First-principles data

When the reaction ScCl₃* + AlH₂* → AlH₂Cl* + ScCl₂* on the Al/Sc-terminated Al₃Sc(111) surface is calculated with rev-vdW-DF2 (remark: the saddle is only one stage's, and another may be higher; DFT didn't follow the whole path), the Sc-Cl distance in the transition state (breaking bond) is 2.62 Å, the Cl-Al distance in the transition state (forming bond) is 2.94 Å, the magnitude of the transition state's imaginary frequency (rigid slab) is 83 cm-1, the net Bader charge on the adsorbate in the transition state is -0.52 e and the zero-point correction to the forward barrier is 0.00 eV.